Simulation summary

According to DFT (r2SCAN), monoclinic Ni2Ca3Ge4 [C2/m] has a ΔHf of -0.60 eV atom⁻¹.